PW91 gives TaNbP2 (space group Cm) (remark: doubtful: it includes the strain energy of another functional's geometry) an E_f of -0.7 eV/atom.

HSE06@PBE predicts that TaNbO5 (space group Pmc21) (-4.5% [100] uniaxial strain, lateral dimensions fixed) has a theoretical lowest direct bandgap of 3.756 eV.

DFT (PBEsol) predicts that Fe2IrPt3Ni2 (space group Pmmm) has a density of states N(E) averaged over approximately E_F ± 0.2 eV of 0.875 states/eV per atom, a spin polarization P close to the Fermi level of -17.71 % and a largest on-site spin moment of 3.016 μ_B.

DFT (PBE) gives NaScBi2As2 (space group Pmm2) a mean atomic volume of 26 Å3/atom.

DFT (PBEsol) predicts that HfZrTi2O8 (space group C2/m) (-1% biaxial strain parallel to (100)) (remark: doubtful) has a conduction-band effective mass of 0.89 m0.

DFT-LDA gives Ti2NiCu (space group P21/m) a crystallographic density D_x of 6.964 g/cm^3, a mean nearest-neighbor separation of 2.473 Å, a unit-cell edge length a of 6.038 Å, a b lattice parameter of 3.017 Å, a lattice parameter c of 6.451 Å and a cell angle beta (conventional cell) of 117.8 degrees.

DFT (PBE) predicts that KBiZr2O6 (space group P4/mmm) (remark: doubtful: it includes the strain energy of another functional's geometry) has an E_f of -2.5 eV/atom.

DFT (PBEsol) predicts that GaSc2AlN4 (space group P2/m) has an orientationally averaged effective hole mass (harmonic average) of 0.582 m0.

DFT (PBEsol) gives Cd2ZnSeTe2 (space group P3m1) (+0.75% biaxial strain in the (0001) plane) a mean atomic volume of 30 Å3/atom.

HSE06@PBE gives La8N4S3Se3 (space group Pm) (-2.25% biaxial strain in the (001) plane) a theoretical band gap of 1.8 eV.

TPSS gives CaOsS3 (space group Pm-3m) (remark: doubtful: it includes the strain energy of another functional's geometry) a total energy with respect to the I4/mcm structure of 305.9 meV per atom.

HSE06@PBE predicts that Cd3ZnSe4 (space group P-43m) has a theoretical lowest direct bandgap of 1.559 eV.

PBE0@PBE gives a sheet of Al4TeSe2S (+4% uniaxial strain in its plane, at right angles to a shortest lattice vector, other dimensions held) (remark: doubtful) a VBM depth below vacuum of 6.2 eV.

PBE+D3(BJ) gives LaTeCl (space group P63mc) (remark: doubtful) a mean atomic volume of 33 Å3/atom.

PET-OMAD-S (machine-learned potential) predicts that AgAuCuSn (space group P3m1) (-2% biaxial strain parallel to (0001)) has a mean atomic volume of 19 Å3/atom.

DFT (PBEsol) gives TiW (space group Cmmm) (-2% biaxial strain parallel to (001)) a mean atomic volume of 15 Å3/atom.

DFT (PBEsol) gives Cu2Cd (space group P63/mmc) (+2% [11-20] uniaxial strain, lateral dimensions fixed) a density of states N(E) averaged over approximately E_F ± 0.4 eV of 0.356 states/eV per atom, an E_strained − E_unstrained of 2.740 meV per atom and a longitudinal stress in uniaxial tension (+) or compression (−) of 3.224 GPa.

DFT (PBEsol) predicts that B2 CoHf (space group Pm-3m) (remark: not the ground state) has a spin polarization P close to the Fermi level of -10.58 %.

DFT (PBE) gives Ga5AlPAs5 (space group P3m1) (+1% strain applied along the [1-100] axis) a conduction-band effective mass of 0.04 m0.

r2SCAN+rVV10 gives L12 TiPd3 (remark: doubtful) a density of states N(E) averaged over approximately E_F ± 0.2 eV of 0.310 states/eV per atom.

PET-OMat-S (machine-learned potential) gives RuMn3Te8 (space group R-3) a compression modulus of 96 GPa.

r2SCAN meta-GGA predicts that Ba2Sr2Sn3Si5 (space group Cm) has an E_f of -0.4 eV/atom.

DFT (PBE) gives Ta3W4Ag (space group Pm) (+0.5% strain applied along the [010] axis) a mean atomic volume of 17 Å3/atom.

PBE+U predicts that Na5MnO5 (space group C2/c) (magnetic moments reversed on every other (001) plane) has a theoretical lowest direct bandgap of 1.025 eV.

HSE06@PBE gives ferroelectric LiNbO3 (space group R3c) a theoretical band gap of 5.5 eV. Experimentally, it has a band gap of 4.2 eV (trigonal, single crystal).

r2SCAN meta-GGA gives AuAlSbCl (space group R3m) (under 1.5 GPa pressure) a density of states N(E) averaged over approximately E_F ± 0.2 eV of 0.310 states/eV per atom and a ⟨v_F⟩ of 7.412 10⁵ m/s.

r2SCAN meta-GGA gives Pb2ZrTiO6 (space group P4/mmm) (under 12 GPa pressure) (remark: doubtful) a conduction-band effective mass of 0.77 m0.

DFT (PBE) predicts that Cd3PAs (space group Cmme) has a density of states N(E) averaged over approximately E_F ± 0.2 eV of 0.198 states/eV per atom.

DFT (PBE) gives TiZrO4 (space group P21/m) a mean atomic volume of 11 Å3/atom.

SevenNet-l3i5+D3(BJ) (machine-learned potential) predicts that SbY3O6 (space group R3) has a polycrystalline shear modulus in the Voigt-Reuss-Hill approximation of 40.21 GPa, a Hill-averaged Young's modulus of 106.1 GPa, a C11 of 186.5 GPa, a C12 of 109.8 GPa, a C13 of 62.70 GPa and a C33 of 103.8 GPa.

MACE-MPA-0 (machine-learned potential) gives CSi7 (space group P-43m) a polycrystalline shear modulus in the Voigt-Reuss-Hill approximation of 39.16 GPa, a Hill-averaged Young's modulus of 101.2 GPa, a C11 of 112.8 GPa, a C12 of 65.64 GPa and a C44 of 55.04 GPa.

DFT (PBE) predicts that Pt4GeSi3 (space group Pm) (-0.5% strain applied along the [010] axis) has a mean atomic volume of 16 Å3/atom.